When BH3 adsorbed on Rh(211) is calculated with RPBE//rev-vdW-DF2 (remark: the same calculation in rev-vdW-DF2 missed its lab check), the E_ads (negative if bound) is -2.15 eV.